Simulation summary

Q: What does r2SCAN give for WReAlSi3 (P4mm)?
A: The net magnetization is 0.00 Bohr magnetons per atom.

Task: estimate the HSE06 result for PtSi4P2 (C2/m).
Answer: net magnetization 0.00 Bohr magnetons per atom

Task: estimate the r2SCAN0 result for potassium hexafluorotantalate (Fm-3m, no. 225).
Answer: net magnetization 0.00 Bohr magnetons per atom

Task: estimate the r2SCAN result for Li3Co2Si2 (R-3m) (remark: the magnetic order is undecided).
Answer: net magnetization 0.04 Bohr magnetons per atom

Q: What does r2SCAN+rVV10 give for Cs2S3TeZn3 (Cc, no. 9)?
A: The net magnetization is 0.00 Bohr magnetons per atom.

Q: What does HSE06 give for NaClO4 (I41/a)?
A: The net magnetization is 0.00 Bohr magnetons per atom.

Q: What does r2SCAN+rVV10 give for B18Cl24Lu8O27 (P31m, no. 157)?
A: The net magnetization is 0.00 Bohr magnetons per atom.

Task: estimate the r2SCAN+rVV10 result for half-Heusler CoSnTa (F-43m, no. 216).
Answer: net magnetization 0.00 Bohr magnetons per atom